Computed values

At the r²SCAN level, α-tungsten (under uniaxial strain of -0.75% in the [111] direction) shows a computed band gap of 0.00 eV. As measured, unstrained W (Im-3m) has a band gap of 0 eV (a metal, no gap).
According to r²SCAN, Ag<sub>2</sub>AlGaSe<sub>4</sub> (silver aluminum gallium selenide) [#82] (-1.6% isotropic strain within the (001) plane) has a strain normal to the (001) plane of 2.337 %.
At the MS-PBEl level, BaSrAg<sub>2</sub>P<sub>2</sub> (barium strontium silver phosphide) [#164] (remark: doubtful: the gap is so narrow that the bands may be inverted) shows an electron effective mass of 0.53 electron masses.
At the BEEF-vdW level, PtCu6In [P-6m2] (at 2.5 GPa) shows a volume of 13.7 Å³ per atom.
According to HSE, Na<sub>2</sub>AlBSe<sub>4</sub> [#82] has a computed band gap of 3.70 eV.
According to HSE, Sr<sub>2</sub>Ca<sub>2</sub>Sb<sub>2</sub>Se [#139] (at a pressure of 1 GPa) has a lattice constant a of 5.277 Å, a lattice constant c of 17.09 Å, a density of 4.032 g/cm³, a mean distance to the nearest neighbour of 2.939 Å and a mean distance from the Sb site to its 9 nearest neighbours of 3.595 Å.
At the GGA-PBEsol level, K<sub>2</sub>AgCl (potassium silver chloride) [#63] shows a volume of 33.1 Å³ per atom.
At the SevenNet-l3i5 (machine-learned potential) level, BaMoWO<sub>6</sub> (barium molybdenum tungsten oxide) [#162] shows a volume of 16.2 Å³ per atom.
According to r²SCAN, Cd<sub>2</sub>Hg<sub>3</sub>ZnS<sub>6</sub> (cadmium mercury zinc sulfide) [#8] (at a pressure of 4 GPa) has a volume of 23.3 Å³ per atom.
At the GGA-PBEsol level, hexagonal barium titanium selenide (under uniaxial strain of +2% in the [0001] direction) shows a density of states within about 0.2 eV of the Fermi level of 0.337 states/eV per atom, an energy relative to the unstrained cell of 2.559 meV/atom and a uniaxial stress, positive in tension of 1.759 GPa.
At the HLE16 level, CdZnSnO<sub>4</sub> (cadmium zinc tin oxide) [#10] shows a hole mass (harmonic mean over directions) of 1.969 m_e and a median energy of the optical transitions of 8.760 eV.
At the HSE level, Li<sub>2</sub>CaY<sub>3</sub>S<sub>6</sub> (lithium calcium yttrium sulfide) [#12] shows a formation energy of -2.13 eV per atom.